{"formula": "Cu", "sg": "Fm-3m", "case": "P-P pair (P on Cu's site), 108-site supercell, 3.71 Å apart, on lattice sites 3.57 Å apart, sharing 4 host neighbours", "xc": "PBEsol on rescaled r2SCAN geometries", "remark": "the same calculation in r2SCAN missed its lab check on indium's pairs in Cu and Ag", "binding energy E_b (positive values indicate an attractive interaction) [eV]": 0.004}